At the r²SCAN+D4 level, a neutral Sr vacancy defect (VSr) (next to 4 Ga and 12 Zn) in Sr3Zn8Ga3 [P-1, no. 2] (28-atom cell, from the pure elements) shows a formation enthalpy of 2.2 eV.

At the PBEsol level, a neutral Nb vacancy defect (VNb) (6-fold site) in NbCo [P6_3/mmc, no. 194] (36-atom cell, Nb-rich) shows a formation enthalpy of 2.6 eV.

According to optB88-vdW, a neutral Ta-on-Hf antisite (TaHf) (next to 6 S) in Hf2TaS4Se2 [P3m1, no. 156] (36-atom cell, from the pure elements) (remark: doubtful: it includes the strain energy of another functional's geometry) has a formation enthalpy of 2.0 eV.

At the SevenNet-l3i5 (machine-learned potential) level, a neutral Cu vacancy (12-fold site) in Cu7Zn2 [P-62m] (27-atom cell, Zn-rich) shows a formation enthalpy of 0.7 eV.

According to SevenNet-0 (machine-learned potential), a neutral Ba vacancy defect (VBa) in ordered Ba0.5Sr0.5Ge [Pmc2_1, no. 26] (32-atom cell, from the pure elements) has a formation enthalpy of 1.8 eV.

At the PBEsol level, a neutral Al-on-As antisite (site 1 of 7) in InGa4Al2As7 [R3m] (42-atom cell, from the pure elements) (remark: doubtful) shows a formation enthalpy of 2.3 eV.

According to HSE06, a neutral Ta vacancy defect (VTa) (next to 2 C and 1 N) in Ta4CN [C2/m, no. 12] (36-atom cell, from the pure elements) (remark: doubtful: it includes the strain energy of another functional's geometry) has a formation enthalpy of 3.9 eV.

According to HSE06, a neutral Zn vacancy defect (VZn) (site 4 of 4) in Hf3CuZn8 [Cm, no. 8] (36-atom cell, from the pure elements) (remark: doubtful: it includes the strain energy of another functional's geometry) has a formation enthalpy of 0.9 eV.

At the r²SCAN+D3(BJ) level, a neutral La vacancy defect (VLa) in La2Zn4GaAl3 [P-4m2, no. 115] (30-atom cell, from the pure elements) shows a formation enthalpy of 4.8 eV.

According to HSE06, a neutral Mg vacancy (site 2 of 3) in Mg3Cd3S2Se4 [Cm] (36-atom cell, from the pure elements) (remark: doubtful: it includes the strain energy of another functional's geometry) has a formation enthalpy of 6.1 eV.

According to MACE-MPA-0 (machine-learned potential), a neutral Ga vacancy (site 1 of 4) in InGa4AsSb4 [Cm] (30-atom cell, from the pure elements) has a formation enthalpy of 1.3 eV.

According to PBEsol, a neutral Ti vacancy defect (VTi) (8-fold site) in Ti2Ni2Cu2InAl [P-4m2, no. 115] (32-atom cell, from the pure elements) has a formation enthalpy of 1.9 eV.